{"formula": "dimorphite (tetraarsenic trisulfide)", "sg": "Pnma, #62", "xc": "r2SCAN+rVV10", "modulus of rigidity [GPa]": 6, "elastic modulus [GPa]": 16}
{"formula": "CsSn3Se6", "sg": "P-31m", "xc": "r2SCAN+rVV10", "modulus of rigidity [GPa]": 11, "elastic modulus [GPa]": 28}
{"formula": "hexagonal Cs2B3C15", "sg": "P63/mmc, #194", "xc": "r2SCAN", "modulus of rigidity [GPa]": 54, "elastic modulus [GPa]": 135}
{"formula": "CsGa2RuO6", "sg": "Cmcm", "xc": "r2SCAN+rVV10", "modulus of rigidity [GPa]": 29, "elastic modulus [GPa]": 76}
{"formula": "Zr9Au4C6", "sg": "R-3m", "xc": "r2SCAN", "modulus of rigidity [GPa]": 94, "elastic modulus [GPa]": 238}
{"formula": "delafossite copper gallium oxide", "sg": "R-3m, #166", "xc": "r2SCAN", "modulus of rigidity [GPa]": 66, "elastic modulus [GPa]": 177}
{"formula": "Al35CmN36", "sg": "P3m1", "xc": "r2SCAN", "modulus of rigidity [GPa]": 123, "elastic modulus [GPa]": 308}
{"formula": "monoclinic Os2As3Se", "sg": "C2/m, #12", "xc": "r2SCAN+rVV10", "modulus of rigidity [GPa]": 120, "elastic modulus [GPa]": 293}
{"formula": "rhombohedral CaPb2MgO6", "sg": "R3, #146", "xc": "r2SCAN", "modulus of rigidity [GPa]": 55, "elastic modulus [GPa]": 144}
{"formula": "cubic thorium monoselenide (ThSe)", "sg": "Fm-3m, #225", "xc": "r2SCAN+rVV10", "modulus of rigidity [GPa]": 31, "elastic modulus [GPa]": 85}
{"formula": "monoclinic La2HfN3", "sg": "C2/m, #12", "xc": "r2SCAN", "modulus of rigidity [GPa]": 92, "elastic modulus [GPa]": 232}
{"formula": "rhombohedral La2AlRhO6", "sg": "R-3, #148", "xc": "r2SCAN", "modulus of rigidity [GPa]": 77.1, "elastic modulus [GPa]": 205}